Computed values

## a-Al2O3 with a surface OH coverage of 7.2 per nm², reaction O-H* + Mo(PhEt)2 → O-Mo(PhEt)(PhEt·H)* (Mo(PhEt)2 = bis(ethylbenzene)molybdenum) at a full inhibitor layer of aniline (bound by aniline + OH* → C6H6N* + H2O; 4.5 per nm²), 1.11 nm² cell
HSE06-D3(BJ)//r2SCAN+rVV10 results
remark: not checked against measurements; a structure isn't fully relaxed; a surface atom is drawn up, over an unknown barrier; from a constrained structure, not a true saddle; one patch of a glass that a learned potential made; the slab has a lower form
transition-state energy (relative to the separated reactants): 9.04 eV
shift of the transition-state energy by the inhibitor (inhibited less uninhibited surface, each at its best site): 8.68 eV